According to hybrid DFT (HSE06), BaRbSb [P6_3/mmc] has a formation energy of -0.69 eV per atom.